Computed values

LaCe2SnO (P4/mmm)
functional: r²SCAN
remark: doubtful
lowest ω_opt(Γ) (< 0 if imaginary): 94.39 cm-1

C14H18Br2At2N2 (P-1)
functional: PBE0+SOC
calculated minimum vertical band gap: 3.759 eV

Co2PtPd (P4/nmm)
functional: EAM (force field)
elastic stiffness c44: 93.55 GPa
Hill-averaged Poisson ratio: 0.363
polycrystalline longitudinal elastic wave velocity v_l: 4.586 km s⁻¹
transverse elastic wave velocity in the polycrystal: 2.126 km s⁻¹
elastic-constant Debye temperature T_D: 303.9 K

body-centered cubic aluminum, at 5 GPa
functional: AM05
electronic density of states near the Fermi level (within about 0.2 eV): 0.397 states/eV per atom
average Fermi velocity: 15.91 10⁵ m/s

Co9Hf2Lu (R-3m)
functional: GGA-PBEsol
electronic density of states near the Fermi level (within about 0.4 eV): 1.338 states/eV per atom
spin polarization P close to the Fermi level: -45.61 %
maximum local spin moment: 1.373 μB

chromium(III) oxychloride, 2D sheet, in-plane uniaxial ε = +0.5%, ⊥ shortest lattice translation
functional: PET-OMat-S (machine-learned potential)
strain energy per atom: 0.282 meV/atom
uniaxial stress (tension positive): 0.814 N/m

Br2Cl2K2Zn (I4/mmm)
functional: HSE
calculated bandgap energy: 4.07 eV

Al2Mg3Pd4 (P-3m1)
functional: PET-MAD-S 1.6 (machine-learned potential)
polycrystalline shear modulus in the Voigt-Reuss-Hill approximation: 41.91 GPa
Young's modulus (Voigt–Reuss–Hill average): 111.3 GPa
elastic stiffness c11: 187.1 GPa
elastic stiffness c12: 89.82 GPa
elastic stiffness c13: 55.86 GPa
elastic stiffness c33: 191.4 GPa

In3Al4P4As3 (R3m)
functional: MACE-MPA-0 (machine-learned potential)
polycrystalline shear modulus in the Voigt-Reuss-Hill approximation: 31.24 GPa
Young's modulus (Voigt–Reuss–Hill average): 82.26 GPa
elastic stiffness c11: 125.1 GPa
elastic stiffness c12: 53.93 GPa
elastic stiffness c13: 44.40 GPa
elastic stiffness c33: 137.5 GPa

C6Si5Sn (R3)
functional: DFT-LDA
calculated minimum vertical band gap: 2.563 eV

In2Al4As3P3 (P3m1)
functional: HSE
effective mass of electrons: 0.34 m_0

C4Cl6 (C2/m)
functional: DD-RSH-CAM
calculated bandgap energy: 8.50 eV

FeGaSi (C2/m)
functional: r²SCAN
electronic density of states near the Fermi level (within about 0.2 eV): 0.539 states/eV per atom
spin polarization P close to the Fermi level: -31.73 %
maximum local spin moment: 0.773 μB

As2GaIn5Sb4 (Cm), -0.5% equibiaxial strain in (010)
functional: GGA-PBEsol
average volume per atom: 31.2 Å^3/atom

CdHgMg4S6 (P1)
functional: GGA-PBEsol
average volume per atom: 23.3 Å^3/atom

magnesium metaborate (I4/m)
functional: HSE
formation energy per atom: -2.52 eV atom⁻¹